Calculated properties

When the (001) facet of nickel zinc silicide Ni8ZnSi2 in Immm, orthorhombic (10.6 Å thin film) is calculated with MACE-MPA-0 (machine-learned potential), the surface formation energy is 2.19 J m-2.

When Ga2Al2BAs5(11-20) in R3m, rhombohedral (3.9 Å thin film) is calculated with r2SCAN+rVV10, the surface formation energy is 0.63 J m-2.

When the (001) surface of BaIrAs2 in Cmcm (4.5 Å film) is calculated with PBEsol, the surface formation energy is 0.63 J m-2.

We ran HISS on the (001) facet of Ti-V compound TiV in P4/nmm, tetragonal (6.4 Å thin film) (remark: doubtful: it includes the strain energy of another functional's geometry) and found that its surface formation energy is 1.47 J m-2.

When the (100) facet of vanadium oxide VO in P4/nmm, tetragonal (7.0 Å thin film) is calculated with HISS (remark: doubtful: it includes the strain energy of another functional's geometry), the surface formation energy is 0.81 J m-2.

We ran PBEsol on the (100) facet of Ni-Ag-Zn compound NiAg2Zn5 in I4/mmm, tetragonal (4.0 Å thin film) and found that its surface formation energy is 1.19 J m-2.

When the (110) facet of magnesium platinum arsenide MgPtAs in F-43m, cubic (12.8 Å thin film) is calculated with LDA (remark: doubtful: it includes the strain energy of another functional's geometry), the surface formation energy is 1.16 J m-2.

When the (110) facet of nickel aluminum sulfide NiAlS2 in I-42d, tetragonal (7.3 Å thin film) is calculated with r2SCAN (remark: doubtful: it includes the strain energy of another functional's geometry), the surface formation energy is 0.49 J m-2.